First-principles data

O interstitial at the asymmetric Σ75 (3 4̄ 0)/(2 1̄1 10) grain boundary in fcc Rh (misorientation 52.2°), number 84 of 164 candidate sites, most stable first, ranked by a machine-learned force field, solute areal density 0.92 nm⁻² | r2SCAN | shortest O–Rh interatomic distance 1.94 angstrom | Bader charge q_B of the O impurity -0.88 e | volume of the Voronoi polyhedron around the O solute 10.9 Å3